Computed values

Hf3Mn2Pd (P4/mmm, #123), (101)-oriented surface, 9.0 Å film / r2SCAN / magnetic moment: 0.4 μB/atom